Computed values

LAK run on Hf2TiZrS8 (P2/m) (remark: doubtful: it includes the strain energy of another functional's geometry) finished: alloy formation enthalpy from the P2/m parent compounds Hf3ZrS8 and Ti3ZrS8 = 6.446 meV atom⁻¹